{"compound": "TaNb8", "space_group": "I4/mmm", "system": "dilute Cu solute", "method": "r²SCAN", "heat of solution of Cu [eV]": 0.47, "heat of solution of Cu at saturation [eV]": 0.50, "change of volume by one atom of Cu [Å³]": -5.9, "excess of the heat at saturation over that from the element [eV]": 0.03}
{"compound": "YbAl2Ge2", "space_group": "P-3m1", "method": "r²SCAN", "energy of formation [eV/atom]": -0.50}
{"compound": "Y4C", "space_group": "P-3m1", "method": "r²SCAN", "surface energy of the lowest termination of the easiest face [J/m²]": 0.69, "work function of the lowest termination of the easiest face [eV]": 3.54}
{"compound": "InRuO4", "space_group": "P2/c", "method": "r²SCAN", "mean surface energy of the equilibrium shape [J/m²]": 1.184, "share of the equilibrium shape on its main form of face [%]": 36, "flatness of the equilibrium shape": 1.01, "elongation of the equilibrium shape": 1.39, "sphericity of the equilibrium shape": 0.91, "formation energy of a 5 nm particle [eV per atom]": -1.261}
{"compound": "Y2Ni12As7(11-20) surface", "space_group": "P-6", "system": "ISPIN = 1", "method": "r²SCAN", "surface energy [J/m2]": 1.33}
{"compound": "AgC2N3", "space_group": "P3121", "method": "r²SCAN", "electronic permittivity by r2SCAN": 3.85}
{"compound": "MnNi5P(001) surface", "space_group": "P4/mmm", "method": "r²SCAN", "work function [eV]": 5.26}
{"compound": "LaNi4Zn8", "space_group": "I4/mmm", "method": "r²SCAN", "density [g/cm³]": 8.04, "energy above competing phases [meV/atom]": 42, "cohesive energy [eV/atom]": 2.91, "states at Fermi level [per eV per atom]": 0.61}
{"compound": "Sc17TiMo3O36", "space_group": "P1", "method": "r²SCAN", "shear modulus [GPa]": 81, "Young's modulus [GPa]": 213}
{"compound": "BaMg10Al2(110) surface", "space_group": "Fmmm", "method": "r²SCAN", "work function [eV]": 3.54}
{"compound": "Sc4AsTe3", "space_group": "Cmmm", "method": "r²SCAN", "volume [Å³/atom]": 24.3}
{"compound": "TaNb", "space_group": "Cmmm", "method": "r²SCAN", "density [g/cm³]": 12.61, "energy above competing phases [meV/atom]": 9, "cohesive energy [eV/atom]": 7.15, "states at Fermi level [per eV per atom]": 1.34}
{"compound": "CoNi3Si8", "space_group": "Pm-3m", "system": "ISPIN = 1", "method": "r²SCAN", "volume [Å³/atom]": 12.8}
{"compound": "Rb3NaPb4", "space_group": "Cmcm", "system": "elements: metals", "method": "r²SCAN", "energy of the cheapest swap of two unlike atoms [eV]": 0.94}
{"compound": "Ti5MoN6", "space_group": "C2/m", "method": "r²SCAN", "shear modulus [GPa]": 180, "Young's modulus [GPa]": 451}
{"compound": "DyScPtCu", "space_group": "Pmc21", "method": "r²SCAN", "remark": "4f moments left out", "net moment [μB/atom]": 0.00}